Simulation summary

Within DFT-PBEsol, Sc3FeC4 [Immm, No. 71] is found to have a DOS near EF (about ±0.2 eV) of 0.389 states/eV per atom, an electron spin polarization in an energy window around EF of -7.17 % and a maximum local spin moment of 0.641 Bohr magnetons.
TaNb2N3 [Amm2] (+1.5% uniaxial strain along [100]) was studied in DFT-PBEsol, where its first-shell N bond distance (max.) equals 2.243 Å and its average transverse strain equals -0.262 %.
Al2AsP [P21/m] was studied in DFT-PBE (remark: doubtful), where its average electron effective mass equals 0.20 m_e.
Ga3AlP2As2 [Pm, No. 6] (-1.6% isotropic strain within the (001) plane) was studied in HSE06@PBE, where its computed VBM–CBM gap equals 1.78 eV.
Within PET-OMAD-S (machine-learned potential), Sr4In2PN [Amm2, No. 38] (uniaxial strain ε = +2% along [100]) is found to have a strain energy per atom of 1.975 meV per atom and a uniaxial normal stress (compression negative) of 1.084 GPa.
Within DFT (r2SCAN), Si5GeN8 [Pm, No. 6] is found to have a computed VBM–CBM gap of 4.67 eV.
Within SevenNet-0 (machine-learned potential), MnBiS2Cl [C2/m, No. 12] (+3% isotropic strain within the (001) plane) is found to have a strain energy per atom of 8.328 meV per atom and a ⟨σ∥⟩ (tension positive) of 1.811 GPa.
FePtNi6 [P4/mmm, No. 123] was studied in PET-OMat-S (machine-learned potential), where its polycrystalline shear modulus in the Voigt-Reuss-Hill approximation equals 89.15 GPa, its E_VRH equals 231.8 GPa, its elastic constant C11 equals 264.7 GPa, its elastic constant C12 equals 158.2 GPa, its elastic constant C13 equals 155.5 GPa and its elastic constant C33 equals 269.7 GPa.
CaMn2As2O10 [Fddd, No. 70] was studied in PBE+U, where its E_f equals -1.92 eV atom⁻¹.
Within DFT-PBEsol, PbSi2N4 [Imma, No. 74] is found to have an incompressibility of 221 GPa.
Ga4AsSb3 [P-43m, No. 215] was studied in PET-OMat-S (machine-learned potential) (remark: without LO-TO splitting), where its highest Γ-point phonon frequency equals 221 cm^-1.
CoNi2Cu3Sn2 [Pm] (-1.5% uniaxial strain along [100]) was studied in DFT (r2SCAN), where its DOS near EF (about ±0.2 eV) equals 0.576 states/eV per atom, its strain energy per atom equals 1.293 meV per atom and its uniaxial normal stress (compression negative) equals -1.981 GPa.
Within DFT-PBEsol, LiCrPBr [P3m1] (+1.5% biaxial strain in the (0001) plane) is found to have an ε⊥ (normal to the (0001) plane) of -1.009 %.
YScTa2Ga4As4 [C222] (+2% uniaxial strain along [100], other dimensions held) was studied in DFT-PBEsol, where its mean nearest-neighbor separation equals 2.689 Å, its shortest Y–neighbor distance in the first coordination shell equals 2.772 Å and its first-shell Y bond distance (max.) equals 3.442 Å.
Within vdW-DF-C09, WMoS2Se2 [P3m1, No. 156] (biaxially strained by +1.5% in the (0001) plane, cell otherwise fixed) (remark: doubtful) is found to have an average electron effective mass of 0.74 m_e.
WCo2Cu [P3m1, No. 156] was studied in MACE-MPA-0 (machine-learned potential), where its lowest zone-center optical phonon frequency (negative if imaginary) equals 70.93 cm^-1.